Simulation summary

Compound  Symmetry  Case  Method  Remark  Result
O vacancy capturing one H in amorphous In-Ge-O (In:Ge = 5:1)  -  mean across sites  r²SCAN  a learned potential made the glass; not checked against measurements; the RPA puts such levels lower in energy; some of its traps are shallow in r2SCAN, and may ionise in a larger cell  transition level below conduction band (+1/-1) -1.06 eV; transition level below conduction band (+1/-1, after any downhill hop at each charge) -1.27 eV
chlorine incorporated in place of oxygen in an amorphous In-Ga-O network (In-to-Ga ratio of 1 to 5)  -  at the position of a host O atom formerly bound to Ga (1.85 Å), Ga (1.90 Å) and Ga (1.91 Å)  HSE  a learned potential made the glass; not checked against measurements; one site in one model; includes a lasting rearrangement of the glass  transition level below conduction band (+1/-1) -0.52 eV
hydrogen interstitial defect in amorphous In-Si-Zn oxide of metal composition In:Si:Zn = 3:1:2  -  sample #1, 145 atoms  DD-PBE0  a learned potential made the glass; not checked against measurements  transition level below conduction band (+1/-1, between each charge's most stable site, counting only the hydride at -1) -0.56 eV; transition level below conduction band (+1/-1, between each charge's most stable site) -0.33 eV
chlorine incorporated in place of oxygen in an amorphous Ga-Zn-O network (Ga-to-Zn ratio of 5 to 1)  -  at the position of a host O atom formerly bound to Ga (1.85 Å), Ga (1.85 Å) and Ga (1.89 Å)  DD-PBE0  a learned potential made the glass; not checked against measurements; one site in one model; the ion has left its site, so it's more like an interstitial near a neutral vacancy; a lower form of another sort isn't counted  transition level below conduction band (+1/-1) 0.87 eV
trigonal Te  P3₁21  interstitial silicon atom  DD-RSH-CAM  an unsure finite-size correction; a lower state may be missing; spin-orbit coupling matters here, and is left out; a charge may not be stable; this method missed its lab check  transition level below conduction band (+2/0) 0.28 eV
alpha-AlF₃  R3̄c  interstitial nickel atom  r2SCAN with HSE06 band edges  a lower state may be missing; less sure for a partly filled d or f shell; the host's gap may be too narrow  transition level below conduction band (0/-1) 1.60 eV; transition level below conduction band (-1/-2) 0.92 eV
O_i defect in amorphous In-Ga oxide, cation ratio In:Ga = 1:1  -  site whose q = 0 optimized structure is a peroxide, cation distances 1.94 Å (Ga) and 2.27 Å (In) for one O, 1.89 and 2.07 Å (both Ga) for the other  HSE  a learned potential made the glass; not checked against measurements, and a related check on crystals missed; the RPA puts such levels lower in energy; one site in one model  transition level below conduction band (0/-2) 0.62 eV
nitrogen incorporated in place of oxygen in an amorphous Ga-Zn-O network (Ga-to-Zn ratio of 2 to 1)  -  originally four-coordinate O site, 1.94 Å to Ga, 1.97 Å to Zn, 1.98 Å to Zn, 2.13 Å to Ga  HSE06 (relaxed in HSE06)  a learned potential made the glass; not checked against measurements, and a related check on crystals missed; one site in one model; includes a lasting rearrangement of the glass  transition level below conduction band (+1/0) 1.28 eV; transition level above valence band (+1/-1) 1.44 eV; transition level above valence band (+1/0) 1.84 eV
missing oxygen atom in amorphous In-Sn oxide with an In-to-Sn atomic ratio of 9:1  -  mean across sites  HISS  a learned potential made the glass; not checked against measurements; some of its traps are shallow in r2SCAN, and may ionise in a larger cell; leaves out sites that trap nothing; at some sites another trap is over 1 eV lower  transition level below conduction band (+2/0) -0.68 eV; transition level below conduction band (+2/0, after any downhill hop at each charge) -0.80 eV; transition level below conduction band (+2/0, with both charges kept at one site) -0.29 eV
interstitial O in amorphous In-Zn oxide (In:Zn = 2:1)  -  at a site where it rests at charge 0 as a peroxide ion, with O bonded to In at 2.16 Å, In at 2.36 Å, In at 2.43 Å, In at 2.57 Å, and O bonded to In at 2.20 Å, In at 2.31 Å  HISS  a learned potential made the glass; not checked against measurements, and a related check on crystals missed; a single hole may be bound too weakly; one site in one model; a lower form of another sort isn't counted  transition level below conduction band (-1/-2) 1.50 eV; transition level above valence band (-1/-2) 1.27 eV
an interstitial O2 molecule in amorphous In-Zn oxide (In:Zn = 1:2)  -  at a site beside a void where it rests at charge 0 as a triplet O2 molecule, with O bonded to Zn at 2.25 Å, Zn at 2.41 Å, and O bonded to no metal  DD-PBE0  a learned potential made the glass; not checked against measurements, and a related check on crystals missed; one site in one model; includes a lasting rearrangement of the glass  transition level below conduction band (-1/-2) 0.79 eV
oxygen interstitial defect in amorphous In-Ga-Zn oxide of metal composition In:Ga:Zn = 1:1:2  -  site whose q = 0 relaxed structure is a peroxide, cation distances 1.97 Å (Ga) and 2.05 Å (Ga) for one O, 1.92 Å (Ga) and 1.95 Å (Zn) for the other  HSE  a learned potential made the glass; not checked against measurements, and a related check on crystals missed; the RPA puts such levels lower in energy; one site in one model; includes a lasting rearrangement of the glass  transition level below conduction band (0/-2) 0.91 eV